| crystal | space group | system | method | remark | result |
|---|---|---|---|---|---|
| Ti6In2N | - | (111)-oriented slab, ≈10-Å-thick layer with the outermost In substituted by Al, indices in the ordered crystal's lattice basis | HSE06 | - | calculated band-gap energy 0.0 eV |
| Ag4SiSe4 | Cm | Pb substituting for Ag (site 2 of 3), 1 in 16 | r2SCAN-L | doubtful: it includes the strain energy of another functional's geometry | substitution energy 0.0 eV |